Relaxed structures from a DFT study of Ru at the coincidence interface of Mo(110) with N-terminated wurtzite AlN(000-1)

They can include metastable forms and reference structures, such as a clean host or a free molecule. Learned potentials proposed many of the starting structures, and made any amorphous part.

A slab (Al40Mo72N40Ru, net moment 0.3 μB), relaxed in r2SCAN with the first 32 atoms held:
153
Lattice="-2.7286 7.7175 0 -10.9142 0 0 0 0 34.56" pbc="T T F"
N -8.164 2.907 13.831
N -2.707 2.907 13.831
N -10.884 4.419 13.782
N -5.427 4.419 13.782
N -8.126 5.993 13.817
N -2.669 5.993 13.817
N -10.852 7.528 13.809
N -5.396 7.528 13.809
N -10.875 1.337 13.861
N -5.418 1.337 13.861
Al -9.093 4.477 14.441
Al -3.636 4.477 14.441
Al -11.752 5.965 14.443
Al -6.295 5.965 14.443
Al -9.059 1.349 14.467
Al -3.602 1.349 14.467
Al -11.819 2.879 14.457
Al -6.362 2.879 14.457
Al -9.062 7.506 14.5
Al -3.604 7.506 14.5
Mo -10.664 1.088 16.959
Mo -5.207 1.088 16.959
Mo -9.786 6.134 17.048
Mo -4.329 6.134 17.048
Mo -7.94 1.014 17.072
Mo -2.483 1.014 17.072
Mo -8.805 3.602 17.067
Mo -3.348 3.602 17.067
Mo -11.526 3.683 17.09
Mo -6.069 3.683 17.09
Mo -12.526 6.201 17.091
Mo -7.07 6.201 17.091
Ru -5.517 7.54 5.178
N -3.53 1.203 6.393
N -11.811 2.89 6.439
N -6.256 6.138 6.41
N -9.062 7.546 6.437
N -3.81 7.517 6.404
N -6.339 2.925 6.51
N -3.629 4.403 6.475
N -9.111 1.342 6.588
N -9.061 4.467 6.595
N -11.847 6 6.59
Al -5.447 1.362 6.84
Al -10.982 1.363 6.881
Al -8.091 2.897 6.94
Al -2.666 2.908 6.85
Al -10.928 4.38 6.925
Al -5.392 4.435 6.874
Al -2.804 5.948 6.882
Al -8.13 6.077 6.888
Al -10.803 7.526 6.92
Al -5.397 7.534 7.412
N -10.881 1.32 8.849
N -5.373 1.356 8.846
N -8.113 5.975 8.849
N -2.691 6.01 8.847
N -8.17 2.89 8.877
N -2.702 2.868 8.858
N -10.874 4.448 8.87
N -5.434 4.476 8.87
N -10.875 7.532 8.866
N -5.413 7.532 9.176
Al -6.331 2.895 9.348
Al -3.614 4.438 9.349
Al -9.082 1.348 9.416
Al -11.81 2.881 9.37
Al -9.068 4.448 9.409
Al -11.8 5.99 9.405
Al -9.045 7.538 9.364
Al -3.639 1.407 9.522
Al -6.362 5.939 9.521
Al -3.552 7.524 9.522
N -9.078 1.355 11.348
N -11.806 2.88 11.329
N -6.353 2.881 11.32
N -9.075 4.448 11.335
N -3.612 4.451 11.316
N -11.799 5.985 11.329
N -9.067 7.527 11.315
N -3.634 1.375 11.416
N -6.357 5.969 11.402
N -3.585 7.53 11.4
Al -5.442 1.348 11.912
Al -10.871 1.358 11.926
Al -8.154 2.904 11.887
Al -2.697 2.919 11.904
Al -10.886 4.43 11.868
Al -5.421 4.416 11.879
Al -8.162 5.99 11.909
Al -2.679 5.976 11.907
Al -10.868 7.528 11.883
Al -5.415 7.53 11.893
Mo -9.752 2.329 19.231
Mo -7.005 2.326 19.226
Mo -4.295 2.329 19.231
Mo -1.548 2.326 19.226
Mo -7.94 4.907 19.246
Mo -2.482 4.907 19.246
Mo -11.582 7.488 19.214
Mo -8.84 7.492 19.232
Mo -6.125 7.489 19.214
Mo -3.383 7.492 19.231
Mo -10.651 4.918 19.254
Mo -5.194 4.918 19.253
Mo -10.658 1.05 21.461
Mo -5.201 1.049 21.461
Mo -7.931 1.052 21.461
Mo -2.474 1.052 21.461
Mo -11.569 3.624 21.466
Mo -8.837 3.618 21.464
Mo -6.112 3.624 21.466
Mo -3.38 3.618 21.464
Mo -12.481 6.197 21.467
Mo -9.754 6.201 21.463
Mo -7.024 6.197 21.467
Mo -4.297 6.201 21.462
Mo -9.748 2.339 23.697
Mo -7.021 2.336 23.695
Mo -4.291 2.339 23.697
Mo -1.564 2.336 23.695
Mo -10.659 4.907 23.699
Mo -7.932 4.913 23.697
Mo -5.202 4.907 23.699
Mo -2.475 4.913 23.697
Mo -11.569 7.484 23.696
Mo -8.842 7.483 23.696
Mo -6.112 7.484 23.696
Mo -3.385 7.484 23.696
Mo -10.66 1.052 25.938
Mo -7.931 1.051 25.939
Mo -5.203 1.052 25.938
Mo -2.474 1.051 25.939
Mo -11.57 3.625 25.938
Mo -8.84 3.622 25.938
Mo -6.112 3.625 25.938
Mo -3.383 3.622 25.938
Mo -12.48 6.196 25.937
Mo -9.75 6.197 25.938
Mo -7.022 6.196 25.937
Mo -4.293 6.197 25.938
Mo -9.751 2.34 28.063
Mo -7.021 2.338 28.063
Mo -4.294 2.34 28.063
Mo -1.564 2.338 28.063
Mo -10.659 4.909 28.062
Mo -7.931 4.911 28.063
Mo -5.202 4.909 28.062
Mo -2.474 4.911 28.063
Mo -11.57 7.483 28.063
Mo -8.84 7.481 28.063
Mo -6.113 7.483 28.062
Mo -3.383 7.481 28.063

A slab (Al40Mo72N40Ru, net moment 2.5 μB), relaxed in r2SCAN with the first 32 atoms held:
153
Lattice="-2.7286 7.7175 0 -10.9142 0 0 0 0 34.56" pbc="T T F"
N -8.164 2.907 13.831
N -2.707 2.907 13.831
N -10.884 4.419 13.782
N -5.427 4.419 13.782
N -8.126 5.993 13.817
N -2.669 5.993 13.817
N -10.852 7.528 13.809
N -5.396 7.528 13.809
N -10.875 1.337 13.861
N -5.418 1.337 13.861
Al -9.093 4.477 14.441
Al -3.636 4.477 14.441
Al -11.752 5.965 14.443
Al -6.295 5.965 14.443
Al -9.059 1.349 14.467
Al -3.602 1.349 14.467
Al -11.819 2.879 14.457
Al -6.362 2.879 14.457
Al -9.062 7.506 14.5
Al -3.604 7.506 14.5
Mo -10.664 1.088 16.959
Mo -5.207 1.088 16.959
Mo -9.786 6.134 17.048
Mo -4.329 6.134 17.048
Mo -7.94 1.014 17.072
Mo -2.483 1.014 17.072
Mo -8.805 3.602 17.067
Mo -3.348 3.602 17.067
Mo -11.526 3.683 17.09
Mo -6.069 3.683 17.09
Mo -12.526 6.201 17.091
Mo -7.07 6.201 17.091
Ru -5.296 1.283 5.915
Al -8.284 3.019 6.003
N -3.584 1.302 6.271
N -9.113 4.529 6.301
N -9.08 7.587 6.3
N -6.429 2.772 6.367
N -11.862 5.889 6.435
N -8.899 1.391 6.487
N -11.764 2.83 6.523
N -3.666 4.364 6.533
N -6.345 5.92 6.508
Al -11.009 7.392 6.636
N -3.575 7.521 6.607
Al -10.882 4.41 6.822
Al -2.626 2.933 6.896
Al -5.435 4.404 6.945
Al -8.108 5.919 6.894
Al -2.697 5.872 6.877
Al -5.422 7.398 6.93
Al -10.771 1.385 6.962
Al -7.162 1.596 7.826
N -10.779 7.634 8.745
N -2.717 2.853 8.845
N -10.844 4.422 8.842
N -8.166 5.97 8.84
N -5.447 7.563 8.845
N -10.846 1.33 8.895
N -5.427 4.421 8.911
N -2.693 6.002 8.856
N -5.572 1.381 8.993
N -8.041 2.807 9.016
Al -11.76 5.999 9.277
Al -3.697 1.362 9.398
Al -11.805 2.887 9.357
Al -9.041 4.381 9.353
Al -3.602 4.436 9.361
Al -6.349 5.983 9.36
Al -3.626 7.53 9.412
Al -9.109 1.343 9.52
Al -9.035 7.462 9.508
Al -6.283 2.978 9.659
N -3.64 1.352 11.339
N -11.814 2.881 11.322
N -9.066 4.426 11.316
N -3.604 4.446 11.319
N -11.785 6.001 11.263
N -6.346 5.99 11.313
N -3.626 7.526 11.334
N -9.087 1.329 11.403
N -9.076 7.498 11.387
N -6.334 2.906 11.497
Al -10.885 4.436 11.838
Al -10.906 1.343 11.916
Al -5.423 1.329 11.934
Al -8.17 2.898 11.92
Al -2.705 2.9 11.883
Al -5.399 4.472 11.907
Al -8.139 5.956 11.902
Al -2.673 5.99 11.86
Al -10.877 7.504 11.919
Al -5.426 7.531 11.885
Mo -9.752 2.329 19.231
Mo -7.005 2.327 19.226
Mo -4.294 2.329 19.231
Mo -1.548 2.326 19.226
Mo -7.94 4.907 19.246
Mo -2.482 4.907 19.247
Mo -11.583 7.488 19.214
Mo -8.84 7.492 19.232
Mo -6.125 7.488 19.215
Mo -3.383 7.492 19.231
Mo -10.652 4.918 19.254
Mo -5.194 4.918 19.254
Mo -10.659 1.05 21.461
Mo -5.201 1.05 21.461
Mo -7.931 1.052 21.461
Mo -2.473 1.052 21.461
Mo -11.569 3.624 21.467
Mo -8.837 3.618 21.464
Mo -6.112 3.624 21.467
Mo -3.38 3.618 21.464
Mo -12.481 6.197 21.467
Mo -9.754 6.201 21.463
Mo -7.024 6.197 21.468
Mo -4.297 6.201 21.463
Mo -9.748 2.339 23.698
Mo -7.021 2.336 23.695
Mo -4.291 2.339 23.698
Mo -1.564 2.336 23.695
Mo -10.659 4.908 23.699
Mo -7.932 4.913 23.697
Mo -5.202 4.908 23.699
Mo -2.475 4.913 23.697
Mo -11.569 7.484 23.696
Mo -8.842 7.484 23.697
Mo -6.112 7.484 23.696
Mo -3.385 7.484 23.697
Mo -10.66 1.052 25.938
Mo -7.931 1.051 25.939
Mo -5.203 1.052 25.938
Mo -2.474 1.051 25.939
Mo -11.57 3.626 25.938
Mo -8.84 3.622 25.939
Mo -6.112 3.626 25.938
Mo -3.383 3.622 25.939
Mo -12.479 6.196 25.938
Mo -9.75 6.197 25.939
Mo -7.022 6.196 25.938
Mo -4.293 6.197 25.939
Mo -9.751 2.34 28.064
Mo -7.021 2.338 28.063
Mo -4.294 2.34 28.064
Mo -1.564 2.338 28.063
Mo -10.659 4.909 28.063
Mo -7.931 4.911 28.064
Mo -5.202 4.909 28.063
Mo -2.474 4.911 28.064
Mo -11.57 7.483 28.063
Mo -8.84 7.481 28.063
Mo -6.113 7.483 28.063
Mo -3.383 7.481 28.063

A slab (Al40Mo72N40, net moment 6.3 μB), relaxed in r2SCAN with the first 32 atoms held:
152
Lattice="-2.7286 7.7175 0 -10.9142 0 0 0 0 34.56" pbc="T T F"
N -8.164 2.907 13.831
N -2.707 2.907 13.831
N -10.884 4.419 13.782
N -5.427 4.419 13.782
N -8.126 5.993 13.817
N -2.669 5.993 13.817
N -10.852 7.528 13.809
N -5.396 7.528 13.809
N -10.875 1.337 13.861
N -5.418 1.337 13.861
Al -9.093 4.477 14.441
Al -3.636 4.477 14.441
Al -11.752 5.965 14.443
Al -6.295 5.965 14.443
Al -9.059 1.349 14.467
Al -3.602 1.349 14.467
Al -11.819 2.879 14.457
Al -6.362 2.879 14.457
Al -9.062 7.506 14.5
Al -3.604 7.506 14.5
Mo -10.664 1.088 16.959
Mo -5.207 1.088 16.959
Mo -9.786 6.134 17.048
Mo -4.329 6.134 17.048
Mo -7.94 1.014 17.072
Mo -2.483 1.014 17.072
Mo -8.805 3.602 17.067
Mo -3.348 3.602 17.067
Mo -11.526 3.683 17.09
Mo -6.069 3.683 17.09
Mo -12.526 6.201 17.091
Mo -7.07 6.201 17.091
N -9.077 1.352 6.498
N -3.621 1.352 6.498
N -9.08 4.437 6.507
N -3.623 4.437 6.507
N -11.812 2.895 6.623
N -6.355 2.895 6.623
N -11.804 5.984 6.627
N -6.347 5.984 6.627
N -9.076 7.523 6.623
N -3.619 7.523 6.623
Al -8.219 2.894 6.902
Al -2.762 2.894 6.902
Al -10.815 1.351 6.951
Al -5.358 1.351 6.952
Al -10.817 4.437 6.959
Al -5.36 4.438 6.959
Al -8.185 5.919 6.957
Al -2.728 5.919 6.957
Al -10.913 7.589 6.959
Al -5.457 7.589 6.959
N -10.885 1.353 8.896
N -5.427 1.353 8.896
N -8.135 2.893 8.893
N -2.677 2.893 8.893
N -10.888 4.434 8.905
N -5.431 4.433 8.905
N -8.134 5.998 8.898
N -2.677 5.999 8.897
N -10.862 7.513 8.902
N -5.405 7.513 8.902
Al -9.064 1.356 9.401
Al -3.607 1.356 9.401
Al -11.81 2.889 9.441
Al -6.352 2.889 9.441
Al -9.061 4.436 9.394
Al -3.604 4.436 9.394
Al -11.794 5.982 9.442
Al -6.337 5.982 9.441
Al -9.063 7.529 9.442
Al -3.606 7.529 9.442
N -9.079 1.352 11.349
N -3.622 1.352 11.349
N -9.073 4.446 11.336
N -3.615 4.446 11.336
N -11.807 2.882 11.366
N -6.35 2.882 11.366
N -11.799 5.986 11.354
N -6.342 5.985 11.354
N -9.068 7.528 11.355
N -3.611 7.528 11.355
Al -10.877 1.344 11.911
Al -5.42 1.344 11.911
Al -8.162 2.901 11.895
Al -2.705 2.901 11.895
Al -10.881 4.432 11.88
Al -5.424 4.432 11.88
Al -8.147 5.985 11.896
Al -2.689 5.985 11.896
Al -10.872 7.531 11.896
Al -5.415 7.531 11.896
Mo -9.752 2.329 19.231
Mo -7.005 2.326 19.226
Mo -4.294 2.329 19.231
Mo -1.548 2.326 19.226
Mo -7.94 4.907 19.246
Mo -2.482 4.907 19.246
Mo -11.582 7.488 19.214
Mo -8.84 7.492 19.232
Mo -6.125 7.488 19.214
Mo -3.383 7.492 19.231
Mo -10.651 4.918 19.254
Mo -5.194 4.918 19.253
Mo -10.658 1.049 21.461
Mo -5.201 1.049 21.461
Mo -7.93 1.052 21.461
Mo -2.473 1.052 21.461
Mo -11.569 3.624 21.466
Mo -8.837 3.618 21.464
Mo -6.112 3.624 21.466
Mo -3.38 3.618 21.464
Mo -12.481 6.197 21.467
Mo -9.754 6.201 21.463
Mo -7.024 6.197 21.467
Mo -4.297 6.201 21.463
Mo -9.748 2.339 23.698
Mo -7.021 2.336 23.695
Mo -4.291 2.339 23.698
Mo -1.564 2.336 23.695
Mo -10.659 4.907 23.699
Mo -7.932 4.913 23.697
Mo -5.202 4.907 23.699
Mo -2.475 4.913 23.697
Mo -11.569 7.483 23.696
Mo -8.842 7.483 23.696
Mo -6.112 7.483 23.696
Mo -3.385 7.483 23.696
Mo -10.66 1.052 25.938
Mo -7.931 1.051 25.939
Mo -5.203 1.052 25.938
Mo -2.474 1.051 25.939
Mo -11.569 3.625 25.938
Mo -8.84 3.622 25.938
Mo -6.112 3.625 25.938
Mo -3.383 3.622 25.938
Mo -12.479 6.196 25.937
Mo -9.75 6.197 25.939
Mo -7.022 6.196 25.937
Mo -4.293 6.197 25.939
Mo -9.751 2.34 28.063
Mo -7.021 2.338 28.063
Mo -4.294 2.34 28.063
Mo -1.564 2.338 28.063
Mo -10.659 4.909 28.063
Mo -7.931 4.911 28.064
Mo -5.202 4.909 28.063
Mo -2.474 4.911 28.064
Mo -11.57 7.483 28.063
Mo -8.84 7.481 28.063
Mo -6.113 7.483 28.063
Mo -3.383 7.481 28.063
